Computed values

Q: What does DFT (r2SCAN) give for the (13-1) surface of Hg2WO4 (space group C2/c)?
A: The surface energy is 0.34 J/m2.

Task: estimate the r2SCAN+rVV10 result for La3SbTe2 (space group Immm, No. 71).
Answer: calculated band gap 0.00 eV

Q: What does perturbation theory (r2SCAN) give for AuInSb8Zn2 (space group P21, No. 4) (temperature: 600, bands: hse06, carriers: holes, doping: 19)?
A: The electronic permittivity, as AMSET was given it is 16.2.

Q: What does DFT (r2SCAN) give for Cu3GaZn2 (space group P3m1, No. 156)?
A: The calculated band gap is 0.00 eV.

Q: What does hybrid DFT (HSE06) give for HfO6Pt2 (space group P42/mnm, No. 136)?
A: The calculated band gap is 2.14 eV.

Task: estimate the DFT (r2SCAN) result for Al3GaN4 (space group Cm, No. 8).
Answer: energy of formation -1.38 eV/atom

Q: What does DFT (r2SCAN) give for N5Zr8 (space group P-4m2, No. 115)?
A: The energy of formation is -1.53 eV/atom.

Q: What does HSE06+D3 give for Bi2Sn2Te2S3 (space group P-3m1)?
A: The calculated band gap is 0.16 eV.

Q: What does DFT (r2SCAN) give for BaKO6WY (space group F-43m, No. 216)?
A: The density is 6.25 g/cm³, the energy above competing phases is -5 meV/atom and the cohesive energy is 6.20 eV/atom.

Q: What does DFT (r2SCAN) give for Tl4PbBi3 (space group P3m1)?
A: The phonon-limited resistivity at 300 K is 164.0 μΩ cm.

Q: What does DFT (r2SCAN) give for Sc3SiSe2 (space group P-3m1)?
A: The bulk modulus is 80 GPa.

Task: estimate the DFT (r2SCAN) result for a (01-12)-oriented surface of O3W (space group R3c, No. 161).
Answer: surface energy 0.48 J/m2

Task: estimate the r2SCAN+U result for MoO3 (space group Pmc21, No. 26).
Answer: energy of formation -1.89 eV/atom
In experiments on MoO3 (orthorhombic MoO3 type, Pnma), the formation enthalpy is -180.3 kcal/mol (298 K).

Task: estimate the r2SCAN+rVV10 result for CdZn3Se4 (space group C2).
Answer: volume 23.8 Å³/atom

Q: What does DFT (r2SCAN) give for a (110)-oriented surface of BBeGaO4 (space group I212121, No. 24)?
A: The ionization energy is 6.39 eV.

Task: estimate the isotropic Eliashberg theory in r2SCAN result for TiAl9 (space group Cmmm) (spin-orbit: if heavy).
Answer: superconducting temperature by isotropic Eliashberg theory 0.1 K